First-principles data

HISS run on interstitial oxygen near the interface between amorphous SiO2 and amorphous InGaZnO4 in model 2, site in a-InGaZnO4 at 5.2 Å from interface no. 2, bound to 1 O in the +2 state and to 1 Si plus 2 Zn in the -2 state (remark: one site in one model; the defect moves or rebonds away from this site; its depth differs with its charge; the same calculation in HSE06 missed its lab check) finished: +1/0 trap level above the valence band edge of amorphous InGaZnO4 = 1.65 eV, 0/-2 trap level above the valence band edge of amorphous InGaZnO4 = 2.09 eV
HISS run on near-interfacial V_O defect with one N atom added, a-Al2O3 on a-InGaZnO4, in the amorphous InGaZnO4, 6.4 Å away from interface 1 (remark: one site in one model; a metastable level in HSE06; the passivant doesn't stay bonded at the defect; includes a wider rearrangement of the stack; an unsure charge correction; its depth differs with its charge; the same calculation in HSE06 missed its lab check) finished: +5/+4 trap level above the valence band edge of amorphous InGaZnO4 = 2.37 eV